Computed values

| formula | case | theory | mean bond length ⟨r⟩ of the stretching bonds [Å] |
|---|---|---|---|
| α-cristobalite SiO₂(101) surface with 4.9 single silanol groups per nm² | band of the O-H stretch of weakly hydrogen-bonded OH bonded to Si (the higher in wavenumber of 2 such; 2 modes per cell) at the reacting site before the step O-H* + HfCp(NMe2)3 → O-Hf(NMe2)3* + CpH, slab model with a cell area of 1.6 nm² | PBEsol | 0.979 |